Simulation summary

When a Co5 Fe1 Ga2(101) slab (I4/mmm) is calculated with DFT-r2SCAN, the surface energy per unit area is 2.14 J/m².

When the (131) surface of Fe2Ir (Cmcm) is calculated with DFT-r2SCAN, the surface energy per unit area is 2.48 J/m².